Computed values

Calculations on Hg1201 (P4/mmm) with r2SCAN yield a total magnetic moment per atom of 0.00 Bohr magnetons per atom.